Calculated properties

* H-terminated diamond(111) (one H per surface C atom), band of the symmetric C-H stretch of CH3 bonded to N (6 modes per cell) at the reacting site after the step C-H* + Hf(NMe2)4 → C-Hf(NMe2)3* + HNMe2, 0.9 nm² surface cell: DFT-PBEsol (remark: the product may have lower forms) harmonic wavenumber (intensity-weighted mean) 2854 cm-1
* exchange reaction ZrF<sub>4</sub>(g) + SiCl<sub>4</sub>(g) → ZrClF<sub>3</sub>(g) + SiCl<sub>3</sub>F(g): ωB97M-V//ωB97X-D3(BJ) (remark: not checked against measurements) reaction enthalpy at 298 K -28.0 kJ/mol, Gibbs energy of reaction at 100 °C and 1 bar -36.4 kJ/mol, Gibbs energy of reaction at 200 °C and 1 bar -38.6 kJ/mol, Gibbs energy of reaction at 300 °C and 1 bar -40.7 kJ/mol, Gibbs energy of reaction at 400 °C and 1 bar -42.8 kJ/mol
* the gas-phase protolysis MoO2I2 + (CH3)3CNH2 → MoO2((CH3)3CNH)I + HI: PW6B95-D3(BJ)//ωB97X-D3(BJ) (remark: the same calculation in ωB97M-V missed its lab check on transition metals' reaction enthalpies) reaction enthalpy at 298 K 19.7 kJ/mol
* SiO<sub>2</sub>(101) (α-cristobalite, 4.9 single silanols/nm²), reaction O-SiMeCl2* + NH3 → O-SiMeCl(NH2)* + HCl (co-reactant's ligand exchange; following O-H* + SiMeCl3 → O-SiMeCl2* + HCl; the grafted Si is bonded to one O of the surface), cell area 1.63 nm²: transition-state theory on r²SCAN+rVV10 (remark: this method missed its lab check on barriers; the products lie above the transition state) log10 of the rate constant of crossing the barrier in s⁻¹ (from the adsorbed state, 300 °C) 4.2, log10 of the rate constant of crossing the barrier in s⁻¹ (from the adsorbed state, 400 °C) 5.1
* OOH on C<sub>2</sub>H<sub>5</sub>-precovered Ru(0001) (5.9 C<sub>2</sub>H<sub>5</sub>/nm²), supercell area of 1.02 nm²: rev-vdW-DF2 (remark: this method missed its lab check on clean surfaces; an adsorbed state may be short-lived; a bond is so stretched that an adsorbate may be little more than its pieces; includes a transfer of charge that depends on the cell, and is probably overstated) change in adsorption energy from the clean surface (positive if weaker) 0.72 eV
* aqueous Si-O scission with HF<sub>2</sub>⁻ as the etching species (Si(OSiH<sub>3</sub>)(OH)<sub>2</sub>-OSiH<sub>3</sub> cluster for SiO<sub>2</sub>), 1 explicit waters beyond the reactants, c(etchant) = 1 mol/L, associative: r²SCAN-D4/SMD//B3LYP-D4 (remark: this method missed its lab check; with so few waters the barrier may be far off) Gibbs energy barrier at 25 °C (largest rise from the reactants or any minimum reached first) 38.2 kJ/mol, log10 of the Eyring rate per bond in s⁻¹ (25 °C, 1 mol/L of etchant) 6.1
* (Ba, Hf) co-substituted perovskite SrTiO<sub>3</sub> (2 Ba on Sr sites and 2 Hf on Ti sites per 8 formula units), 1 SQS, stress = 0, SG Cc, pseudocubic a ≤ b ≤ c: DFT-PBEsol (remark: not checked against measurements; the cell is polar, so this may be a frozen ferroelectric's response; omits the quantum motion that keeps real SrTiO3 non-polar; includes local shifts around the defects) ionic polarization from formal charges 19.1 μC/cm²
* hydroxylated rutile SnO2(110), with 4.7 terminal OH and 4.7 bridging OH per nm², ordered monolayer of the silanetriol C4H12O3Si (O-H* + R-Si(OH)3 → O-Si(OH)2R* + H2O, R = butyl), 2-molecule cell, 4.66 molecules/nm²: BEEF-vdW on rev-vdW-DF2 geometries (remark: this kind of calculation missed its lab check; sensitive to the slab's thickness; such changes were mostly too negative; the silanes aren't cross-linked; includes a rearrangement of the surface) change in work function on coating (the step in the vacuum level, with no band bending) 0.11 eV